BiCrO<sub>4</sub>F (#12), (20-1)-oriented surface, terminated by O over Bi, from the bulk band edges | r2SCAN meta-GGA | ionization potential 7.2 eV